Calculated properties

Compound & Case & Theory & Remark & Result \\
\hline
wurtzite AlN alloyed with Be and Zr at 4.17% and 4.17% of the cation sites, respectively & zero stress, single Al44Be2Zr2N48 SQS, homogeneous polarization switching via the nonpolar h-BN-like phase & DFT-LDA & not checked against measurements & energy barrier for polarization reversal 168.4 meV per formula unit; ΔE(reversed − initial), same dopant site occupancy -0.8 meV per formula unit; spontaneous polarisation along c, taken as half the switched charge 133.0 μC/cm2 \\
polar orthorhombic (Pca21) Hf0.5Zr0.5O2 with Mg on 6.25% of the cation sites and W on 6.25% of the cation sites & stress-free, one quasi-random Hf14Zr14Mg2W2O64 cell, uniform polarization reversal through the tetragonal structure & HSE06 on r2SCAN+rVV10 geometries & not checked against measurements; the tetragonal structure is distorted & energy barrier for polarization reversal 37.3 meV per formula unit \\
Eu-doped polar orthorhombic HfO2 (Pca2₁) with Eu on 6.25% of cation sites and charge-compensating vacancies on 1.56% of O sites & no applied stress, Hf30Eu2O63 quasirandom supercell (one configuration), homogeneous reversal via polar-spacer layer interchange & DFT (PBEsol) & not checked against measurements; another path to the same state is lower & energy barrier for polarization reversal 88.6 meV per formula unit \\
polar orthorhombic (Pca21) Hf0.25Zr0.75O2 with Ti on 3.12% of the cation sites & stress-free, one quasi-random Zr24Hf7TiO64 cell, uniform polarization reversal with oxygen crossing the cation planes, through Pbcm & r2SCAN meta-GGA & not checked against measurements & energy barrier for polarization reversal 145.1 meV per formula unit; ΔE(reversed − initial), same dopant site occupancy 0.1 meV per formula unit; spontaneous polarisation along c, taken as half the switched charge 69.4 μC/cm2 \\